Formula  Case  Functional  Remark  Result
fluorinated wurtzite ZnO(10-10) (F coverage 11.9 nm⁻²)  F atom (bonded to 2 Zn of the surface) of reacted MoF6 (split into F5MoO (with O from the slab, on Zn) and F (on Zn)), adsorbed at an areal density of 0.75/nm²  r²SCAN ΔSCF on r²SCAN+rVV10 geometries  not checked against measurements; the surface is metastable, as it has a lower form; other products may be lower  EB(F 1s) − EB(F 1s, F bonded to Mo in MoF6 gas) -1.25 eV; F 1s binding-energy shift excluding final-state relaxation, relative to F bound to Mo in gaseous MoF6 -0.06 eV; electronic relaxation part of the fluorine 1s XPS shift, referenced to F attached to Mo in MoF6 vapour -1.19 eV
corundum (Al2O3)  hydrogen–fluorine defect pair (H_{i}–F_{O}), total magnetic moment 1 μB for q = +1 and 0 μB for q = 0  HSE06 + one-dimensional multiphonon theory  one charge is never the lowest (negative U); one vibration describes it poorly; other routes probably dominate; such values missed their lab check badly, and real capture can be far faster  electron-capture cross section of the +1 charge state at 300 K, direct multiphonon process 1.8e-17 cm²; electron-capture cross section of the +1 charge state at 150 K, direct multiphonon process 1.7e-17 cm²; electron-capture cross section of the +1 charge state at 450 K, direct multiphonon process 3.2e-17 cm²; electron capture coefficient Cn at 300 K by direct multiphonon capture, initial charge state +1 3.4e-10 cm³/s; apparent activation energy for thermally activated electron capture, from σn(T) near 300 K, capture at charge +1 0.02 eV
the gas-phase protolysis MoHCp(CO)3 + HCOOH → MoH(HCOO)(CO)3 + CpH  -  ωB97X-D3(BJ)  -  entropy of the singlet transition state relative to the separated reactants at 298 K and 1 bar -174.0 J/(mol K); ZPE contribution to ΔH‡ relative to the separated reactants on the singlet surface -10.7 kJ mol⁻¹
fluorite cerium dioxide  Cu replacing Ce  r²SCAN  this charge state isn't settled  nearest-neighbor Cu-O distance (charge state -2) 1.93 Å; magnitude of the Cu displacement from its lattice site for defect charge -2 1.06 Å; nearest-neighbor Cu-O distance (charge state -3) 1.99 Å; magnitude of the Cu displacement from its lattice site for defect charge -3 1.06 Å